Computed values

| Formula | Space group | Case | Method | Remark | Result |
|---|---|---|---|---|---|
| AgAuIn2Te8 | P-1, no. 2 | - | r2SCAN | doubtful: the cell and its end members may not have kept one structure | energy of mixing ΔE_mix (reference states: AuInTe4 and AgInTe4, both in space group C2/m) 0.023 meV atom⁻¹ |
| lanthanum sulfofluoride | P6_3/mmc, no. 194 | neutral sulfur-site vacancy, 24-atom cell, from the pure elements | WC | - | E_form 4.9 eV |
| WCo3 | I4/mmm | (100) surface, 7.1 Å film | PBEsol | - | surface formation energy 3.5 J/m^2 |
| Sc3InN4 | Pmmn, no. 59 | manganese at the scandium position (site 2 of 3), 1 in 12 | HSE12s | - | calculated width of the largest electronic gap close to EF 1.353 eV; calculated electronic gap between occupied and empty levels 1.353 eV; total spin magnetic moment of the cell 4 Bohr magnetons; largest local magnetic moment (spin contribution) 3.865 Bohr magnetons |
| TiW7 | P4/mmm, no. 123 | neutral titanium-site vacancy, 32-atom cell | HSE06 | - | N(E) within ~0.4 eV of EF 0.439 states/eV per atom |
| A15 V3Ir | Pm-3n, no. 223 | zirconium at the vanadium position, 1 in 24 | r2SCAN | - | N(E) within ~0.4 eV of EF 0.720 states/eV per atom |
| Na2LiIrCl6 | R3 | neutral Cl vacancy (site 1 of 2), 40-atom cell, from the pure elements | LDA | doubtful: it includes the strain energy of another functional's geometry | E_form 3.5 eV |
| Ag4AlGa3Te8 | P1, no. 1 | - | PBEsol | - | volume 29 Å³ per atom |
| BaZrP2 | R-3m, no. 166 | - | TM | doubtful: it includes the strain energy of another functional's geometry | E_f -1.2 eV per atom |
| Ba2Mn2AlIn5 | I4/mmm, no. 139 | - | PBEsol | not the ground state | N(E) within ~0.4 eV of EF 0.555 states/eV per atom; electron spin polarization in an energy window around EF 2.48 %; Voigt–Reuss–Hill shear modulus 34.90 GPa; modulus of elasticity (Hill average) 86.54 GPa; highest Γ-point phonon frequency of the simulation cell 376.9 cm^-1; largest local magnetic moment (spin contribution) 1.661 Bohr magnetons |
| (100)-oriented TiRu4Ge3 surface | I4/mmm, no. 139 | 8.5 Å film | r2SCAN | - | surface formation energy 1.6 J/m^2 |
| wolframite-type InVO4 | P2/c | Al substituting for V, 1 in 4 | HSE06 | - | calculated electronic gap between occupied and empty levels 1.739 eV; total spin magnetic moment of the cell 2 Bohr magnetons; largest local magnetic moment (spin contribution) 0.818 Bohr magnetons |
| LaAs2 | P21/c | (010) surface, 3.4 Å film | r2SCAN | - | surface formation energy 0.8 J/m^2 |
| (10-10)-oriented alpha-uranic oxide surface | P-3m1, no. 164 | 9.8 Å film | r2SCAN | - | surface formation energy 0.7 J/m^2 |
| (100)-oriented FeCoGa surface | I4mm, no. 107 | 7.1 Å film | MACE-MPA-0 (machine-learned potential) | - | surface formation energy 2.0 J/m^2 |
| Ta8CuN9 | R3m, no. 160 | far pair | PET-OMAD-S (machine-learned potential) | - | energy change ΔE on forming the pair from isolated defects -0.085 eV |
| La2PAs | P4/mmm, no. 123 | - | PBEsol | - | bulk modulus B 75 GPa |
| (11-20)-oriented SrPt2Si surface | P6_222, no. 180 | 10.3 Å film | r²SCAN+SOC | - | calculated bandgap energy 0.0 eV |
| (110)-oriented Y2RhPd surface | Fm-3m, no. 225 | 7.3 Å film | HSE06 | - | calculated bandgap energy 0.0 eV |
| (110)-oriented LaPt2SnP surface | P4/nmm, no. 129 | 8.9 Å film | HSE06 | - | N(E) within ~0.2 eV of EF 0.495 states/eV per atom |
| Ca2AlGa3B4O14 | R3, no. 146 | - | MACE-MPA-0 (machine-learned potential) | - | highest Γ-point phonon frequency of the simulation cell 1224 cm^-1; energy of mixing ΔE_mix (reference states: CaAl2B2O7 and CaGa2B2O7, both in space group R-3c) -0.823 meV atom⁻¹ |
| (001)-oriented Sc3BiTe2 surface | Immm, no. 71 | 12.4 Å film | PET-OMat-S (machine-learned potential) | - | surface formation energy 0.6 J/m^2 |
| Sc2PdSi2 | - | slab model of the (100) surface, about 13 Å thick (on the ordered crystal's own axes) | PBEsol | - | work function φ 3.7 eV |
| Mg2Cd2S3Se | Amm2 | - | MACE-MPA-0 (machine-learned potential) | - | Voigt–Reuss–Hill shear modulus 15.36 GPa; modulus of elasticity (Hill average) 41.78 GPa; Poisson's ratio (Hill) 0.360; isotropic aggregate VP 4.401 km s⁻¹; transverse wave speed cT in a polycrystalline solid 2.057 km s⁻¹; θD from elastic constants 233.8 K |